According to HSE06@PBE, trigonal AlGa$_2$Sb$_3$ in P3m1 has a calculated energy band gap of 1.06 eV.